Simulation summary

Crystal, Space group, Case, Method, κph ∥ a [W/m·K], "κL,b [W/m·K]", c-axis lattice thermal conductivity [W/m·K]
AgBaLaO3, "P21/m, No. 11", at 300 K, r²SCAN, 1.9, 2.4, 2.2